First-principles data

With SCAN+rVV10, we obtain for Li2H6PtO6 (P-3) a heat of formation of -1.33 eV per atom.

With SevenNet-l3i5 (machine-learned potential), we obtain for Hf2ZrVN2 (Pm) a heat of formation of -1.10 eV per atom.

With r²SCAN+D4+SOC, we obtain for Sr4CdHgAs4 (Cm) (remark: doubtful: it includes the strain energy of another functional's geometry) a heat of formation of -1.11 eV per atom.

With rev-vdW-DF2, we obtain for CsAuZnTe2 (Cmme) a heat of formation of -0.62 eV per atom.

With LDA, we obtain for Au2Al3 (P-3m1) a heat of formation of -0.40 eV per atom.

Calculations on InGaSe3 (Cc) with rev-vdW-DF2 (remark: doubtful: it includes the strain energy of another functional's geometry) yield a heat of formation of -0.52 eV per atom.

With HSE, we obtain for CsCdCuSe2 (Cmme) a heat of formation of -0.85 eV per atom.

With rMS-RPBEl, we obtain for CaSiO2S (P4mm) a heat of formation of -2.06 eV per atom.